First-principles data

| crystal | space group | case | functional | calculated minimum direct band gap [eV] | expt. |
|---|---|---|---|---|---|
| MgIn2HfO6 | P-3m1 | [11-20] axis strained uniaxially by +1.5% | HSE06@PBE | 2.978 | - |
| LiNaTa2O6 | R3 | - | WC | 3.332 | - |
| H | I4/mmm | [001] axis strained uniaxially by +2.4% | GW (G0W0@LDA) | 15.21 | H2 (solid, P63/mmc): optical gap 10.9 eV (electronic excitation threshold at zero pressure) |
| SnGeS2 | - | 2D slab, in the unit cell of SnGeSe2 | PBE0@PBE | 2.776 | - |